First-principles data

r2SCAN meta-GGA gives In3Ga (Cmmm) (-3% biaxial strain in the (100) plane) a N(E) within ~0.2 eV of EF of 0.413 states/eV per atom and an avg. in-plane stress (+ = tension) of -1.380 GPa.

vdW-DF-C09 predicts that a sheet of VWMoS6 (in the NbWMoS6 lattice) has a N(E) within ~0.2 eV of EF of 0.380 states/eV per atom.

PBE+D3 gives Lu2AsBi (R-3m) a N(E) within ~0.2 eV of EF of 0.179 states/eV per atom, a ⟨vF⟩ of 6.947 10⁵ m/s, a Voigt–Reuss–Hill shear modulus of 43.16 GPa, a Young's modulus E in the Hill approximation of 106.9 GPa, an elastic constant C11 of 118.1 GPa and an elastic constant C12 of 32.83 GPa.

LAK predicts that LaFe2Ge2 (I4/mmm) has a N(E) within ~0.2 eV of EF of 0.649 states/eV per atom.

r2SCAN meta-GGA predicts that CoAuTl2Al2 (R-3m) has a N(E) within ~0.2 eV of EF of 0.510 states/eV per atom.

DFT-LDA gives TiSn2 (I4/mcm) (in the MnSn2 lattice) a N(E) within ~0.2 eV of EF of 0.830 states/eV per atom.

DFT (PBEsol) gives ordered NiGe0.5Si0.5 (Pmc21) a N(E) within ~0.2 eV of EF of 0.280 states/eV per atom.

WC gives La2CoCuSb4 (P-4m2) (under biaxial strain of +1.5% in the (001) plane, other dimensions fixed) a N(E) within ~0.2 eV of EF of 0.674 states/eV per atom and a spin polarisation in the vicinity of the Fermi level of -36.37 %.

DFT (PBEsol) predicts that β-PdZn (P4/mmm) (+1% uniaxial deformation along [100]) has a N(E) within ~0.2 eV of EF of 0.220 states/eV per atom, a ⟨vF⟩ of 10.56 10⁵ m/s, an energy relative to the unstrained structure of 0.701 meV atom⁻¹ and a uniaxial normal stress (compression negative) of 1.561 GPa.

DFT (PBEsol) predicts that ordered Hf0.6Zr0.4C (R-3m) (+1% uniaxial deformation along [0001]) has a N(E) within ~0.2 eV of EF of 0.149 states/eV per atom, an energy relative to the unstrained structure of 1.547 meV atom⁻¹ and a uniaxial normal stress (compression negative) of 4.083 GPa.

r2SCAN meta-GGA gives a sheet of SbPbPCl (remark: doubtful) a N(E) within ~0.2 eV of EF of 0.285 states/eV per atom.

DFT-LDA gives MoReS3Se (P3m1) (+1.5% (0001) biaxial strain) a N(E) within ~0.2 eV of EF of 0.479 states/eV per atom.

GFN1-xTB (tight binding) gives a sheet of NbMoS4 a N(E) within ~0.2 eV of EF of 0.851 states/eV per atom.

RPBE predicts that Mo3Ag (P2/m) (ε = +3% along [100], all other strain components zero) has a N(E) within ~0.2 eV of EF of 0.798 states/eV per atom, an energy relative to the unstrained structure of 12.22 meV atom⁻¹ and a uniaxial normal stress (compression negative) of 7.689 GPa.

r2SCAN+rVV10 gives B2 TiCu (Pm-3m) a N(E) within ~0.2 eV of EF of 0.545 states/eV per atom, a ⟨vF⟩ of 4.003 10⁵ m/s, a spin polarisation in the vicinity of the Fermi level of -12.12 % and a largest single-site spin moment (m_max) of 0.658 μB.

DFT (PBEsol) predicts that Ni4Cd3Si3 (Pm) (+2.4% (100) biaxial strain) has a N(E) within ~0.2 eV of EF of 0.292 states/eV per atom and an avg. in-plane stress (+ = tension) of 5.605 GPa.